First-principles data

HISS gives V_O with 2 added F near the a-SiO2/a-InGaZnO4 interface (1.2 Å into the a-InGaZnO4 from interface 2) (remark: one site in one model; includes a wider rearrangement of the stack; a lower structure may be missing; not checked against measurements) an E_reaction (passivation, F2 reservoir) at EF = E_midgap of amorphous InGaZnO4, negative for exothermic of -5.95 eV and a passivation energy by reaction with 2 HF molecules and release of H2, negative if exothermic, Fermi level at midgap of amorphous InGaZnO4 of 0.13 eV.
HISS gives O-deficient site (V_O) with added F close to the a-Al2O3/a-InGaZnO4 interface (5.1 Å into the a-Al2O3 from interface 2) (remark: one site in one model; includes a wider rearrangement of the stack; a lower structure may be missing; not checked against measurements) an E_reaction (passivation, F2 reservoir) at EF = E_midgap of amorphous InGaZnO4, negative for exothermic of -2.48 eV and a defect passivation energy using HF precursor, 1/2 H2 released, mid-gap Fermi level of amorphous InGaZnO4 (negative = energy released) of 0.56 eV.